{"formula": "C18H16N2O4", "sg": "P-1, No. 2", "case": "external pressure of 4.5 GPa", "xc": "PET-OMat-S+D3(BJ) (machine-learned potential)", "min. optical phonon freq. at Γ (imag. as negative) [1/cm]": 91.63}
{"formula": "SnPt2SeS2", "sg": "C2/m", "xc": "DFT-PBEsol", "min. optical phonon freq. at Γ (imag. as negative) [1/cm]": 64.60}
{"formula": "CrAs2", "sg": "Pnnm", "xc": "PET-OMat-S (machine-learned potential)", "remark": "not the ground state", "min. optical phonon freq. at Γ (imag. as negative) [1/cm]": 87.42}
{"formula": "Fe7Ge", "sg": "I4/mmm, No. 139", "xc": "PET-OMat-S (machine-learned potential)", "min. optical phonon freq. at Γ (imag. as negative) [1/cm]": 109.7}
{"formula": "MgPb4S5", "sg": "R-3m", "xc": "PET-MAD-S 1.6 (machine-learned potential)", "min. optical phonon freq. at Γ (imag. as negative) [1/cm]": 32.41}
{"formula": "C18H15IF3NO", "sg": "P1, No. 1", "xc": "rVV10", "remark": "doubtful: the cell isn't fully relaxed", "min. optical phonon freq. at Γ (imag. as negative) [1/cm]": 38.01}
{"formula": "Sn4Ga3AlO14", "sg": "P1, No. 1", "xc": "SevenNet-0 (machine-learned potential)", "min. optical phonon freq. at Γ (imag. as negative) [1/cm]": 72.13}
{"formula": "Ti2Sr2Sb2OF2", "sg": "I4/mmm, No. 139", "xc": "DFT-PBEsol", "min. optical phonon freq. at Γ (imag. as negative) [1/cm]": 77.76}
{"formula": "CuZr3N", "sg": "Cmcm, No. 63", "xc": "DFT-r2SCAN", "min. optical phonon freq. at Γ (imag. as negative) [1/cm]": 90.93}
{"formula": "Mg4SSeTe2", "sg": "P-4m2, No. 115", "xc": "SevenNet-l3i5 (machine-learned potential)", "min. optical phonon freq. at Γ (imag. as negative) [1/cm]": 48.38}
{"formula": "Fe4Mn8In3Ga", "sg": "Pm-3m", "xc": "MACE-MPA-0 (machine-learned potential)", "min. optical phonon freq. at Γ (imag. as negative) [1/cm]": 37.44}
{"formula": "C28H20N2O4", "sg": "C2/c, No. 15", "case": "external pressure of 1.5 GPa", "xc": "HSE06+D3(BJ)", "min. optical phonon freq. at Γ (imag. as negative) [1/cm]": 38.82}
{"formula": "ZrK3NaSe2S2", "sg": "Cmm2, No. 35", "xc": "PET-MAD-S 1.6+D3(BJ) (machine-learned potential)", "min. optical phonon freq. at Γ (imag. as negative) [1/cm]": 27.61}
{"formula": "Al2Cu3La", "sg": "P6/mmm, No. 191", "xc": "DFT-PBEsol", "min. optical phonon freq. at Γ (imag. as negative) [1/cm]": -30.39}
{"formula": "TaInFe2O6", "sg": "R3, No. 146", "xc": "PET-OMat-S (machine-learned potential)", "min. optical phonon freq. at Γ (imag. as negative) [1/cm]": 117.9}
{"formula": "CuCaAs", "sg": "P-6m2, No. 187", "xc": "PET-OMAD-S (machine-learned potential)", "min. optical phonon freq. at Γ (imag. as negative) [1/cm]": 102.1}
{"formula": "Cu4Ni3Co", "sg": "P-4m2, No. 115", "xc": "DFT-PBEsol", "min. optical phonon freq. at Γ (imag. as negative) [1/cm]": 140.7}
{"formula": "SnIr2LaSi", "sg": "I4mm, No. 107", "xc": "PET-OMat-S (machine-learned potential)", "min. optical phonon freq. at Γ (imag. as negative) [1/cm]": 99.59}
{"formula": "CuCAsS", "sg": "R3m, No. 160", "xc": "DFT-PBEsol", "min. optical phonon freq. at Γ (imag. as negative) [1/cm]": -66.44}
{"formula": "InAl3N4", "sg": "Pm", "xc": "DFT-PBEsol", "min. optical phonon freq. at Γ (imag. as negative) [1/cm]": 130.6, "direction-averaged optical dielectric constant": 5.262, "orientationally averaged refractive index in the long-wavelength limit": 2.294}
{"formula": "Ba2BiTaO6", "sg": "R-3", "case": "at 3 GPa", "xc": "DFT-PBEsol", "min. optical phonon freq. at Γ (imag. as negative) [1/cm]": 24.46, "direction-averaged optical dielectric constant": 5.704, "orientationally averaged refractive index in the long-wavelength limit": 2.388, "signed birefringence (nε − nω)": -0.030}
{"formula": "GaInSTe", "sg": "Ima2, No. 46", "xc": "DFT-PBEsol", "min. optical phonon freq. at Γ (imag. as negative) [1/cm]": -54.40}
{"formula": "BiIn3Cu2", "sg": "Fmm2, No. 42", "xc": "DFT-r2SCAN", "min. optical phonon freq. at Γ (imag. as negative) [1/cm]": 59.45}
{"formula": "Ti2Fe2Rh2ZnAl", "sg": "P-4m2", "xc": "DFT-PBEsol", "min. optical phonon freq. at Γ (imag. as negative) [1/cm]": 126.3}